DFT results

formula	system	method	remark	result
amorphous SiO2	one CH4 molecule	rev-vdW-DF2 on r2SCAN+rVV10 geometries	not checked against measurements; a learned potential made the glass	median of E_TS − E_gas for permeation over 5 cells (TS: highest point of the easiest path through the glass, gas: free-gas reference state) 1.53 eV; median percolation barrier for diffusion through 5 glass cells, each measured from its deepest site 1.73 eV
low-k organosilicate glass (SiCOH) with a 2:3 CH3:Si ratio (Si27C18O45H54 supercell)	one He atom, single-cell bottleneck, center-to-nearest-atom distance 2.26 Å in the pristine glass, closest approach 2.45 Å between He and H	r2SCAN+rVV10	not checked against measurements; the glass is a bond-switching model; what the saddle joins is unconfirmed; the barrier is only a lower bound for its path	permeation energy barrier ΔE_perm (top of the easiest pathway through the glass, with the free gas as zero) 0.03 eV; diffusion barrier (highest point on the lowest-barrier path through the glass, relative to the lowest-energy site) 0.05 eV; ZPE correction to the permeation barrier 0.02 eV